| Crystal | Space group | Case | measured | Theory | Remark | Result |
|---|---|---|---|---|---|---|
| PbP2S6 | Fdd2, orthorhombic | - | - | r²SCAN | - | high-frequency dielectric constant ε∞ (r2SCAN) 5.98 |
| BeInAlS4 | I-4 | bands: hse06, direction: fastest, kelvin: 300, field: 100, length: 50 | - | ensemble Monte Carlo (on r²SCAN's valleys corrected by HSE06) | - | electron drift mobility in the field direction from Monte Carlo simulation 250 cm² V⁻¹ s⁻¹ |
| BiAsO4 | I41/a | temperature: 300 | - | r²SCAN | - | LTC in the direction of easiest heat flow at room temperature from the phonon Boltzmann equation at the r2SCAN level 2.91 W/m·K; κL (avg., isotopically pure, 300 K, r2SCAN-BTE) 2.61 W/m·K; four-phonon scattering fraction for heat-carrying modes at room temperature from the Boltzmann transport equation with r2SCAN 8.8 %; thermal-conductivity-weighted median phonon mean free path at room temperature from r2SCAN BTE calculations 5.1 nm; lattice thermal conductivity along the a axis at room temperature from the Boltzmann transport equation with r2SCAN 2.91 W/m·K; BTE-calculated b-direction phonon thermal conductivity κph at room temperature in r2SCAN 2.91 W/m·K |
| Sb4Se3 | R-3m, rhombohedral | - | - | rev-vdW-DF2 | - | theoretical bandgap energy 0.0 eV |
| Mo3O6F2 | P2/m, monoclinic | - | - | r²SCAN | - | volume per atom 14 Å^3/atom |
| LaLuSc2O6 | Pmc21, orthorhombic | - | - | a fit to the RPA's screening (on r²SCAN's bands) | - | range-separation parameter 1.46 Å⁻¹ |
| Al6WO12 | P-1, triclinic | temperature: 300 | - | r²SCAN | - | phonon thermal conductivity along the c axis at room temperature from r2SCAN Boltzmann transport calculations 7.02 W/m·K |
| Pr2CuSn4 | Pnma, orthorhombic | - | - | GGA-PBEsol | 4f levels left out | theoretical bandgap energy 0.0 eV |
| ScMo2O6 | P21, monoclinic | - | - | r²SCAN+U | - | incompressibility 215 GPa |
| Sn2SeS | Pmc21 | - | - | HSE06 | - | theoretical bandgap energy 1.0 eV |
| Ti4GeSi7 | P-1 | - | - | r²SCAN | - | volume per atom 14 Å^3/atom |
| zinc-blende AlAs | - | - | bulk modulus = 77.9 GPa (zincblende) | r²SCAN, Reuss's bound at 300 K | - | Reuss bulk modulus KR at room temperature (r2SCAN) 74.3 GPa |
| Mo2AlSi3 | P3112, trigonal | (0001) surface plane | - | r²SCAN | - | E_surf 2.3 J/m² |
| LiAg2PO4 | Pmn21, orthorhombic | - | - | a calculation of effective masses (r²SCAN on HSE06's structure, without spin-orbit coupling) | - | abs(Ec↑ − Ec↓) 0.00 eV; energy separation to the next conduction band at the CBM 3.36 eV; smallest separation ΔE_min to the next band for near-edge hole states 0.00 eV; mh* along the lightest direction 1.88 m₀; largest principal effective mass of holes 9.79 m₀; splitting between the spin-up and spin-down valence band maxima 0.00 eV |
| Zr2Ru3Sb2 | R3m, rhombohedral | - | - | r²SCAN | - | density ρ 9.42 g cm⁻³; formation energy ΔEcp relative to the most competing phases -129 meV/atom; cohesive energy (E_coh) 5.75 eV atom⁻¹ |
| Pb3AsF3 | P3m1 | - | - | rev-vdW-DF2 | - | volume per atom 23 Å^3/atom |
| SrZr2N3 | P-3m1, trigonal | - | - | r²SCAN | - | ρ(300 K) for 8 nm × 8 nm wire from r2SCAN 51.6 μΩ cm |
| GaAlBi2 | I-42d, tetragonal | - | - | r²SCAN, with independent particles | - | k_film(193 nm) 2.11; optical constant n of the film at a wavelength of 193 nm 0.74 |
| Cs2KSc(BO3)2 | P21, monoclinic | - | - | r²SCAN | - | net magnetization 0.0 Bohr magnetons per atom |
| PtSe | R-3m | - | - | rev-vdW-DF2 | - | formation energy -0.3 eV atom⁻¹ |
| Cu5Ga3Al2Se9S | C2, monoclinic | (1 0 3) surface plane | - | r²SCAN | - | E_surf 0.5 J/m² |
| LiCuSe | F-43m, cubic | - | - | HSE06 | - | theoretical minimum direct band gap 1.77 eV |
| La2MgSiO6 | R-3 | - | - | r²SCAN | - | high-frequency dielectric constant ε∞ (r2SCAN) 4.36 |
| Cd(IO3)2 | P21, monoclinic | - | - | r²SCAN+rVV10 | - | incompressibility 35 GPa |